Simulation summary

Calculations on antipolar orthorhombic (Pbca) ZrO₂ with Al on 12.5% of the cation sites and compensating vacancies on 3.12% of the O sites, the dopants filling adjacent cation planes in turn normal to the polar phase's c axis (relaxed lattice, Zr₂₈Al₄O₆₂ simulation cell) with r2SCAN+rVV10 (remark: not checked against measurements; the polar phase is strongly distorted) yield an energy referenced to the polar Pca21 structure of 22.6 meV per formula unit. Calculations on cation-anion co-doped m-ZrO₂ (P21/c), La on 3.12% of cation sites, Cl on 1.56% of anion sites (zero pressure, one Zr₃₁LaO₆₃Cl SQS) with HSE06 on r2SCAN+rVV10 geometries (remark: not checked against measurements) yield an energy referenced to the polar Pca21 structure of -56.0 meV per formula unit. Calculations on monoclinic Hf₀.₅Zr₀.₅O₂, space group P21/c, with Mg on 6.25% and Nb on 12.5% of cation sites (zero pressure, one Hf₁₃Zr₁₃Nb₄Mg₂O₆₄ SQS) with DFT (LDA) (remark: not checked against measurements) yield an energy referenced to the polar Pca21 structure of -57.0 meV per formula unit. With HSE06 on r2SCAN+rVV10 geometries, we obtain for t-phase Hf₀.₅Zr₀.₅O₂ (P42/nmc) doped with 3.12% Y (cation-site basis) and 1.56% H (anion-site basis) (zero pressure, one Zr₁₆Hf₁₅YO₆₃H SQS) (remark: the same calculation in r2SCAN+rVV10 missed its lab check) an energy referenced to the polar Pca21 structure of 49.8 meV per formula unit. With DFT (LDA), we obtain for t-phase HfO₂ (P42/nmc) doped with 3.12% Sc (cation-site basis) and 1.56% H (anion-site basis) (zero pressure, one Hf₃₁ScO₆₃H SQS) (remark: the same calculation in r2SCAN+rVV10 missed its lab check) an energy referenced to the polar Pca21 structure of 65.1 meV per formula unit. With DFT (LDA), we obtain for monoclinic Hf₀.₅Zr₀.₅O₂, space group P21/c, with Mg on 6.25% and Ta on 12.5% of cation sites (zero pressure, one Hf₁₃Zr₁₃Ta₄Mg₂O₆₄ SQS) (remark: not checked against measurements) an energy referenced to the polar Pca21 structure of -56.3 meV per formula unit. With DFT-PBEsol, we obtain for scandium and molybdenum co-doped o-HfO₂ (Pbcn), dopant contents 12.5% Sc and 6.25% Mo of cation sites (zero pressure, one Hf₂₆Sc₄Mo₂O₆₄ SQS) (remark: not checked against measurements) an energy referenced to the polar Pca21 structure of 32.6 meV per formula unit. Calculations on monoclinic ZrO₂:Se (P21/c, Se on 3.12% of anion sites) (relaxed lattice, Zr₃₂O₆₂Se₂ simulation cell) with DFT (LDA) (remark: not checked against measurements) yield an energy referenced to the polar Pca21 structure of -50.2 meV per formula unit.